Calculations on an O atom (bonded to 3 In; 3.89 Å from the defect) at an O vacancy (charge +2; the missing O was bonded to 1 In, 1 Ga and 2 Zn; nearest metals Zn at 2.2 Å, Zn at 2.4 Å, Ga at 2.5 Å, In at 2.6 Å and Ga at 3.5 Å) in InGaZnO4 in the amorphous state with HSE06 on r²SCAN geometries (remark: such values missed their lab check; a learned potential made the glass) yield a ¹⁷O QCC (C_Q) of 4.51 MHz. Calculations on the etch step (*O)2SiF2 + Cl2(g) → (*O)SiClF2 + *OCl (Cl2 breaking the Si-O back bond) on amorphous-phase SiO2, θ(F) = 4.1 nm⁻² (initial Si site coordination: 2 F at 1.56/1.58 Å + 2 O at 1.60/1.61 Å, A_cell = 1.45 nm²) with HSE06-D3(BJ)//r²SCAN+rVV10 (remark: not checked against measurements; one patch of a glass that a learned potential made; one site of one small amorphous model; the surface is metastable, as it has a lower form) yield an E_ads before reaction (negative = bound) of -0.39 eV, a ΔE_rxn (separated reactants → product) of 1.33 eV and a ΔE (separated reactants → product, best site) of 1.25 eV. With harmonic transition-state theory on RPBE//rev-vdW-DF2, we obtain for the reaction Al(acac)(CH3)2* → Al(acac)(CH3)* + CH3* on Al/Cu-terminated θ-CuAl2(101) (acac: acetylacetonate) (remark: the reactant is unbound in this method, so this means little) a log10 of the forward rate constant in s⁻¹ at 200 °C of 5.2, a log10 of the forward rate constant in s⁻¹ at 300 °C of 6.4 and a log10 of the forward rate constant in s⁻¹ at 400 °C of 7.3. Calculations on the recoil ejection of HfF5 from the surface of rearranged form of fluorinated monoclinic HfO2(-111), with F, then modified (O replaced by 2 F: 1.5 per nm²) (kick along the outward normal to the group HfF5 as a whole with ligands that it shared with its neighbours, which has 2 Hf-O, 1 Hf-F and 5 F-Hf bonds to the surface and whose Hf lies 3.77 Å below the highest atom, 1.31 nm² cell at 0 K, one trajectory after a recoil of 13.84 eV, the departing fragment being the kicked atoms with any ligands that hung on them, less any that have broken away) with r²SCAN molecular dynamics (remark: may be off, as the trajectory didn't conserve energy well) yield a kinetic energy of the leaving fragment in the normal direction, t = 166.11 fs of 2.86 eV, a kinetic energy of the leaving fragment in the normal direction, t = 195.79 fs of 2.60 eV, a kinetic energy of the leaving fragment in the normal direction, t = 231.21 fs of 1.90 eV, a kinetic energy of the leaving fragment in the normal direction, t = 278.42 fs of 1.39 eV and a kinetic energy of the leaving fragment in the normal direction, t = 327.51 fs of 1.25 eV. With transition-state theory on r²SCAN+rVV10, we obtain for a single S adatom on the Pt(100) surface (remark: this method missed its lab check on barriers) a Γ_hop per path in the easiest direction at 25 °C of 0.00065 s⁻¹, a Γ_hop per path in the easiest direction at 100 °C of 0.97 s⁻¹, a Γ_hop per path in the easiest direction at 250 °C of 4000 s⁻¹ and a Γ_hop per path in the easiest direction at 400 °C of 410000 s⁻¹. Calculations on the removal of one surface atom as H2O(g) on (111)-oriented bixbyite Y2O3 fluorinated to 3.1 bridging F per nm² and then covered with 4.1 adsorbed HF per nm² (surface area of 1.94 nm² per cell) with HSE06//r²SCAN+rVV10 (remark: not checked against measurements; a rebuilt layer, which a real surface needn't reach; an upper bound) yield a removal energy of the most easily removed site found, with surface species providing any ligands of 1.29 eV. Calculations on argon trapped by the aluminum vacancy in IrAl (Pm-3m, no. 221) with RPBE on rescaled r²SCAN geometries (remark: not checked against measurements; the real crystal is probably full of vacancies, unlike this ideal one; the small cell strains the interstitial, raising its energy) yield a log₁₀ cv for 50% Ar trapping at 100 °C (cv in vacancies per host atom) of -94.1, a log₁₀ cv for 50% Ar trapping at 400 °C (cv in vacancies per host atom) of -51.9 and a log₁₀ cv for 50% Ar trapping at 800 °C (cv in vacancies per host atom) of -32.4. With RPBE on r²SCAN+rVV10 geometries, we obtain for an isolated Pb atom on unsupported graphene with a divacancy whose rim has 4 C sites occupied by O (remark: the same calculation in r2SCAN+rVV10 missed its lab check; the highest hop lies on one face, not in the crossing) an ETS (through-sheet penetration, free atom = 0) of 1.73 eV and a saddle-point energy for permeation through the sheet, relative to an adatom on the pristine sheet of 1.70 eV. With HSE06, we obtain for interstitial O near the interface of Al2O3 on cation-terminated In0.5Ga0.5As(001) (0.7 Å into the In0.5Ga0.5As from interface 2, the lower cation-terminated (001) face of In0.5Ga0.5As against Al2O3, bonded to 1 As + 1 In at charge +2, bonded to 1 Al + 1 Ga + 1 In at charge -2) (remark: one site in one model; includes a wider rearrangement of the stack; the defect moves or rebonds away from this site; a charge may be bound only by the small cell; its depth differs with its charge; this method missed its lab check) a (0/-2) charge transition level above the VBM of In0.5Ga0.5As of 0.50 eV, a trap depth below the In0.5Ga0.5As conduction band edge, 0/-2 transition of 0.02 eV, a trap energy ET − EV for the 0/-2 transition, with respect to the a-Al2O3 valence band of 2.43 eV and a trap depth below the conduction band of amorphous Al2O3, 0/-2 transition of 3.01 eV. With spin-polarized r²SCAN+rVV10 on geometries relaxed without spin, we obtain for an MFM capacitor at V = 0 (film: Pca21 Hf0.5Zr0.5O2 (001), both electrodes: TiN (111) with Ti termination) (t = 8 cation planes, cation-ordered alloy, rock-salt TiN strained to lattice-match the film, sharp single-domain model, P measured from the cubic fluorite phase, Pt substituted for the electrode metal in its first plane at the top interface, P directed away from the top interface) (remark: the same calculation in HSE06 missed its lab check; an electrode reconstructed; the film became distorted at an interface) an electron SBH at the interface on the tail side of the polarization vector of 2.60 eV, a conduction-band offset from the electrode Fermi level (P toward the interface) of 0.55 eV, a p-type SBH (polarization away from the interface) of 1.97 eV and a Schottky barrier for holes ΦBp (P toward the contact) of 4.02 eV. Calculations on a free-standing (100) nanofilm (thickness 1.34 nm) of TaC (Fm-3m, no. 225) (6 atomic layers thick, [001] transport direction, T = 300 K) with PBEsol on rescaled r²SCAN geometries (remark: not checked against measurements) yield a conductance per unit width in the ballistic limit (Fermi energy shifted by -0.2 eV) of 14.5 G₀/nm, a conductance per unit width in the ballistic limit (Fermi energy shifted by -0.1 eV) of 14.8 G₀/nm, a conductance per unit width in the ballistic limit (Fermi energy shifted by +0.1 eV) of 15.3 G₀/nm and a conductance per unit width in the ballistic limit (Fermi energy shifted by +0.2 eV) of 16.4 G₀/nm. With r2SCAN, we obtain for argon trapped by the tungsten vacancy in WN (Pm-3m, no. 221) (Ar coordinated by 3 W and 7 N, host N displaced from the lattice sites) an Ar vibrational energy ħω (lowest of three modes, frozen host lattice) of 26 meV, a second-lowest of the three local vibrational mode energies of Ar (host atoms fixed) of 26 meV and a ħω_max of the three Ar modes (fixed host) of 46 meV. Calculations on the reaction S-S + HBr → S-Br + H-S of one molecule with one S-S bond in amorphous GeS2 (at one 2.05 Å bond picked for a low transition state, with the attacked S bonded to 1 S and 1 Ge, and the leaving S to 1 S and 1 Ge at an angle of 101° to the bond, before the molecule comes) with r²SCAN+rVV10 (remark: a learned potential made the glass) yield an attacked-S Bader charge of -0.31 e and an atoms-in-molecules (AIM) net charge of the leaving sulfur of -0.31 e. Calculations on interstitial fluorine at the 90° Shockley partial with an silicon core in SiC (F-43m, no. 216) (Burgers vector 1/6⟨112⟩, line along ⟨110⟩, glide plane (111), core structure: glide set, with the double-period reconstruction, one defect per 12.3 Å of line) with HSE06 on r²SCAN geometries (remark: the same calculation in r2SCAN missed its lab check in Si) yield a dislocation binding energy of the defect with charge +1, positive if attractive of 4.15 eV and a dislocation binding energy of the defect with charge -1, positive if attractive of 2.34 eV. With LAK on r²SCAN geometries, we obtain for an O atom (bonded to 2 Ga and 1 Zn; 2.96 Å from the defect) at an O vacancy holding one H (charge -1; as H on metal; the missing O was bonded to 1 Ga and 3 Zn; nearest metals Ga at 1.8 Å, Zn at 2.6 Å, Zn at 2.6 Å, Zn at 2.7 Å and Ga at 2.8 Å) in amorphous oxide of Ga and Zn in the atomic ratio 1:1 (remark: such values missed their lab check; a learned potential made the glass; metals trap two of the electrons; includes a lasting rearrangement of the glass) a ¹⁷O QCC (C_Q) of 5.56 MHz. With optB86b-vdW on r²SCAN geometries, we obtain for Rh diffusion via vacancies in Nb2N (P-31m, no. 162) (replacing niobium, with a niobium-site vacancy as its partner) (remark: not checked against measurements; activation energies built on it missed their lab check) an Em in the (001) plane of 2.94 eV, an upper bound on the 3D migration barrier of 3.14 eV and a highest saddle-point energy for solute jumps, relative to the most stable solute–vacancy pair of 1.94 eV. With r2SCAN, we obtain for C-substituted cubic BN (F-43m) ([C] = 2.7×10²¹ cm⁻³, 3.12% of B sites) (neutral impurities periodically arranged on sites of 3m symmetry, undoped crystal's r2SCAN cell dimensions, no spin-orbit interaction) (remark: not checked against measurements) a theoretical majority-channel C p gap-level centroid, E − E_VBM of 3.36 eV, a theoretical majority-spin C p gap-level bottom above the VBM of 3.08 eV, a theoretical E_top of the majority-spin C p gap level − E_VBM of 3.48 eV, a majority-spin C p gap-state occupancy of 100 % and a fraction on the carbon atom of the majority-spin C p level in the gap of 45 %. With LAK on r²SCAN geometries, we obtain for an O atom (bonded to 2 In and 1 Zn; 2.73 Å from the defect) at interstitial H (charge -1; as H on metal; nearest metals In at 1.9 Å, In at 2.5 Å, In at 2.5 Å, Zn at 2.5 Å and Ga at 2.7 Å) in amorphous In-Ga-Zn oxide (In:Ga:Zn = 2:1:3) (remark: such values missed their lab check; a learned potential made the glass; usually not the lowest form at this charge) a ¹⁷O QCC (C_Q) of 4.32 MHz. Calculations on thermal ALD of NiAl on Al/Ni-terminated NiAl(110) from Ni(iPr-dad)2, then Al(CH3)2Cl, then H2 (doses: 10 Pa for 2 s then 100 Pa for 10 s then 100 Pa for 10 s, with 5 s purges, iPr-dad: 1,4-diisopropyl-1,4-diazabutadiene) with a mean-field microkinetic model on optB88-vdW//rev-vdW-DF2 (worse than guessing on published processes) (remark: this model missed its lab check; the model has no sink for the precursor's carbon, so any that stays limits growth; no growth of NiAl, with solid AlN favoured; that may be false, as this functional puts deposition too far uphill; not yet steady) yield a net Al gain per ALD cycle at a substrate temperature of 300 °C of 0.016 atoms/nm². Calculations on an O atom (bonded to 1 In and 2 Ga; 3.51 Å from the defect) at interstitial H (charge +1; as a hydroxyl; nearest metals Zn at 2.4 Å, In at 2.7 Å, In at 2.8 Å, Zn at 2.9 Å and Ga at 3.2 Å) in amorphous 1:4:1 indium-gallium-zinc oxide with LAK on r²SCAN geometries (remark: such values missed their lab check; a learned potential made the glass) yield a ¹⁷O QCC (C_Q) of 4.87 MHz. Calculations on polar orthorhombic (Pca21) Hf0.5Zr0.5O2 ((011) film at +1% biaxial strain, one quasi-random Hf16Zr16O64 cell, uniform polarization reversal through the tetragonal structure) with HSE06 on r²SCAN+rVV10 geometries yield a theoretical E_gap (at the transition state) of 6.0 eV. Calculations on the gas-phase reaction of (acetylacetonato)(1,5-cyclooctadiene) complex Rh(acac)(cod) with H2O2 to form Rh(OOH)(cod) and enol acetylacetone (Hacac: acetylacetone (enol), acac: acetylacetonate, cod: 1,5-cyclooctadiene) with ωB97X-D3(BJ) yield an entropy of reaction at 298 K and 1 bar of 28.7 J/(mol K) and a ΣZPE(products) − ΣZPE(reactants) of 0.3 kJ mol⁻¹. Calculations on an O atom (bonded to 1 In and 2 Zn; 3.13 Å from the defect) at interstitial H (charge -1; as a hydroxyl; nearest metals Ga at 2.3 Å, In at 2.7 Å, In at 2.8 Å, In at 3.1 Å and Ga at 3.2 Å) in amorphous 2:3:1 indium-gallium-zinc oxide with LAK on r²SCAN geometries (remark: such values missed their lab check; a learned potential made the glass; it may ionize in a larger cell; metals trap two of the electrons, and in HSE06 such forms are almost never as stable as charge +1) yield a ¹⁷O QCC (C_Q) of 3.91 MHz. Calculations on the reaction Hf(MeCp)2(NH3)* → Hf(MeCp)2* + NH3* on Hf/N-terminated HfN(100) with optB88-vdW//rev-vdW-DF2 (remark: this method puts whole depositions too far uphill) yield a ΔE_rxn (species adsorbed separately) of -1.12 eV. Calculations on a single O adatom on bare CoSi2(111), ending in a Si-Co-Si trilayer with rev-vdW-DF2 (remark: not checked against measurements) yield an adsorption energy referenced to the isolated gas-phase atom (negative if bound) of -5.623 eV. Calculations on a Ti atom (bonded to 4 O, and to 3 O of the surface) of intact adsorbed Ti(OMe)4 on clean (0001) face of Al2O3 in the alpha phase (adsorption density 0.73 nm⁻²) with r²SCAN ΔSCF on r²SCAN+rVV10 geometries (remark: its lab check passed, but had no case like this; its calibration, in a metal, may not carry over; less sure, as electrons probably drifted into a level that the hole pulls down; less sure for a transition metal in a compound) yield a binding energy Eb of the titanium 2p3/2 level with respect to the vacuum level of the surface without adsorbates (calibrated to one measured line) of 463.49 eV. With LDA, we obtain for the antipolar Pbca phase of ZrO2 with uncompensated oxygen vacancies at 1.56% of the oxygen sites (pseudomorphic to the polar phase's (001) plane biaxially strained by +2%, adopting its own minimum-energy orientation, Zr32O63 cell) (remark: not checked against measurements) an energy referenced to the polar Pca21 film of -20.2 meV per formula unit. Calculations on a Ga atom (bonded to 4 O; 1.53 Å from the defect) at an O vacancy (charge 0; the missing O was bonded to 3 Ga; nearest metals Ga at 1.5 Å, Ga at 1.6 Å, Ga at 2.6 Å, In at 3.1 Å and Ga at 3.4 Å) in amorphous In-Ga oxide (In:Ga = 1:2) with LAK on r²SCAN geometries (remark: such values missed their lab check; a learned potential made the glass) yield a ⁷¹Ga quadrupole coupling C_Q (eQV_zz/h) of -10.9 MHz. Calculations on a Mn-for-Ti substitution in antiferrodistortive SrTiO3 (charge 0, spin 3/2, about C1 symmetry, nucleus: Ti with 6 O at 1.87 to 2.04 Å, 3.87 Å from the atom with the most spin, mean of 3 alike) with HSE06 (remark: hardly checked against measurements for such a metal; some of the distortion may be the host's own; its structure isn't quite that of the measured centre) yield an A_iso(⁴⁷Ti) of 0.91 MHz and a dipolar hyperfine constant T for ⁴⁷Ti (A∥ = a_iso + 2T) of 0.05 MHz. Calculations on a Cl atom (in Cl2Ti; bonded to Ti, and to Co of the surface; one of 2 alike) of the adsorbed product of the step TiCl3* → TiCl2* + Cl* (earlier: TiCl4 dissociates at its bond to Cl) on adsorbate-free Co (0001) facet (adsorption density 1.19 nm⁻²) with RPBE ΔSCF on r²SCAN+rVV10 geometries (remark: its lab check passed, but had no case like this; the product may have lower forms) yield a Cl 2p3/2 binding energy (referenced to the Fermi level, calibrated to one measured line) of 198.53 eV. Calculations on a Ga atom (bonded to 4 O at 1.85 to 1.88 Å) in amorphous In-Ga-Zn oxide (In:Ga:Zn = 3:2:1) (defect-free, quenched sample 6) with r²SCAN with semicore states (remark: such values missed their lab check; a learned potential made the glass) yield a ⁷¹Ga quadrupole coupling C_Q (eQV_zz/h) of 12.3 MHz. Calculations on a 3-atom Mg cluster on bare tetragonal W2N(001), of the β-Mo2N type (lowest form found, unreacted with the surface) with PBEsol (remark: the same calculation in r2SCAN+rVV10 missed its lab check; the surface is metastable, as it has a lower form) yield an energy gain per atom on clustering of isolated adatoms (positive if clustering is favorable) of 0.19 eV, an E_detach (one atom to an isolated adatom) of 0.38 eV, a ΔE per atom relative to bulk metal of -0.56 eV and an Eb/n relative to isolated gas-phase atoms (positive = bound) of 2.28 eV.